DFT results

r²SCAN+rVV10 gives KSi2BO6 (space group I41/a) (remark: without LO-TO splitting) a maximum zone-center phonon frequency (no LO-TO splitting) of 1220 cm-1.